Calculated properties

tetragonal lithium bromide (LiBr2) [I4/mmm, no. 139] was studied in r2SCAN+rVV10, where its density equals 3.34 g/cm³, its energy above competing phases equals 84 meV/atom and its cohesive energy equals 2.60 eV/atom.
Within r2SCAN, monoclinic Tl2Sb2TeSe3 [Cm, no. 8] is found to have a density of 6.98 g/cm³, an energy above competing phases of 9 meV/atom and a cohesive energy of 2.74 eV/atom.
Sn2AsI2 [P-3m1] was studied in r2SCAN+rVV10, where its density equals 5.84 g/cm³, its energy above competing phases equals 80 meV/atom, its cohesive energy equals 2.85 eV/atom and its states at Fermi level equals 0.47 per eV per atom.
tetragonal palladium aluminum germanide (Pd2Al3Ge4) [I4/mmm, no. 139] was studied in PBEsol, where its density equals 6.61 g/cm³ and its states at Fermi level equals 0.32 per eV per atom.